Computed values

r2SCAN+SOC run on magnesium indium telluride (space group I-4), mobile electrons finished: Seebeck coefficient at 600 K (doping 1e+18 per cm³) = -527 μV/K, Seebeck coefficient at 600 K (doping 1e+19 per cm³) = -342 μV/K, Seebeck coefficient at 600 K (doping 1e+20 per cm³) = -199 μV/K, Seebeck coefficient at 600 K (doping 1e+21 per cm³) = -93 μV/K